First-principles data

gaseous La(NCO)3⁻ (doublet, anion of: tris(isocyanato)lanthanum) was studied in ωB97X-D3(BJ), where its net atomic charge of lanthanum in the Hirshfeld scheme equals 0.61 e, its Hirshfeld charge on each isocyanato ligand equals -0.54 e, its La Hirshfeld spin population equals 0.93 and its Hirshfeld spin population on each isocyanato ligand equals 0.02.